Simulation summary

## trigonal Au5 Bi1 Cu4 (P3m1, no. 156)
PET-OMAD-S (machine-learned potential) results
lowest optical phonon at the zone centre (negative if imaginary): 33.82 cm⁻¹